At the HSE level, Sn6SeTe5 (C2/m) shows a volume of 32.0 Å^3/atom.

According to GGA-PBEsol, Ba2SrPbTe3S (Pm) has a volume of 36.1 Å^3/atom.

At the GGA-PBEsol level, tetragonal V2Tl (I4/mmm, #139) shows a C13 of 95.06 GPa, a C33 of 208.4 GPa, a C44 of 101.8 GPa, a Poisson's ratio (Hill) of 0.254, an isotropic aggregate VP of 4.932 km s⁻¹ and a transverse acoustic velocity vT in polycrystalline form of 2.833 km s⁻¹.

At the MACE-MPA-0 (machine-learned potential) level, ZnHg4Se5 (I-4) shows an isotropic shear modulus μ (Hill approximation) of 14.10 GPa, an isotropic Young's modulus in the Voigt–Reuss–Hill (VRH) scheme of 38.03 GPa, a C11 of 56.82 GPa, a C12 of 31.54 GPa, a C13 of 37.34 GPa and a C33 of 51.94 GPa.

According to r2SCAN+rVV10, rhombohedral Ga2Se2Te (R3m, #160) has a softest optical mode frequency at q = 0 (negative if unstable) of -77.47 1/cm.

At the optB88-vdW level, Hf2Sn (P63/mmc) shows a formation enthalpy of -0.27 eV per atom.

According to r²SCAN, tetragonal ScTiZr6Cu4 (I4mm, #107) (-2.4% (001) biaxial strain) (remark: without LO-TO splitting) has a highest phonon wavenumber at q = 0 (without LO–TO splitting) of 263 1/cm.

According to HSE, orthorhombic Fe2Zn2OSe3 (C222, #21) (lattice parameters set to Fe2Zn2OTe3 values) (remark: doubtful: it relaxed to a cell whose proportions differ from the given one's by over 8%) has a theoretical energy band gap of 1.62 eV.

At the GGA-PBEsol level, orthorhombic PtAg5 (Cmmm, #65) shows an electronic DOS in a window of about ±0.2 eV centered on the Fermi energy of 0.274 states/eV per atom, an isotropic shear modulus μ (Hill approximation) of 43.39 GPa, an isotropic Young's modulus in the Voigt–Reuss–Hill (VRH) scheme of 118.0 GPa, a Poisson's ratio (Hill) of 0.360, an isotropic aggregate VP of 3.990 km s⁻¹ and a transverse acoustic velocity vT in polycrystalline form of 1.864 km s⁻¹.

At the rVV10 level, hexagonal CdSnS2 (P6_3mc, #186) shows a volume of 27.2 Å^3/atom.

At the GGA-PBEsol level, ScRh3C (Pm-3m) shows a volume of 13.2 Å^3/atom.

At the GFN1-xTB (tight binding) level, rhombohedral WSSe (R3m, #160) (remark: doubtful: it relaxed to a cell whose proportions differ from the given one's by over 8%) shows a softest optical mode frequency at q = 0 (negative if unstable) of 214.2 1/cm.

According to optPBE-vdW, trigonal In6NP4As (P3m1, #156) (at 1 GPa) has a softest optical mode frequency at q = 0 (negative if unstable) of 31.47 1/cm.

According to SOGGA, tetragonal SnO2 (I4/m, #87) (lattice parameters set to PbO2 values) has a theoretical energy band gap of 0.80 eV. In experiments on SnO2 (P42/mnm), the band gap is 3.5 eV (n-type electrode).

At the r²SCAN level, rhombohedral TiSn3S7Se (R3m, #160) shows a volume of 23.4 Å^3/atom.

According to Hartree-Fock, orthorhombic ZnGeN2 (ε = +2% along [100], all other strain components zero) has a theoretical Eg (direct) of 10.87 eV. When unstrained ZnGeN2 (Pna21) is measured, the band gap is 3.4 eV (photoluminescence).